Calculations on the reaction O-TaCl2(OH)2* + H2O → O-TaCl(OH)3* + HCl (co-reactant's ligand exchange; following O-H* + TaCl5 → O-TaCl4* + HCl and then O-TaCl4* + H2O → O-TaCl3(OH)* + HCl and then O-TaCl3(OH)* + H2O → O-TaCl2(OH)2* + HCl; the grafted Ta is bonded to one O and one OH of the surface) on (101)-oriented alpha-cristobalite SiO2 with a silanol number of 4.9 OH/nm2 (all single silanols) (1.63 nm² surface cell) with transition-state theory on HSE06-D3(BJ)//r2SCAN+rVV10 (remark: r2SCAN+rVV10 missed its lab check on barriers; the products lie above the transition state; the saddle may be that of another motion) yield a log_10 k(300 °C) for barrier crossing by the adsorbed reactant (k in s⁻¹) of 6.8 and a log_10 k(400 °C) for barrier crossing by the adsorbed reactant (k in s⁻¹) of 7.7.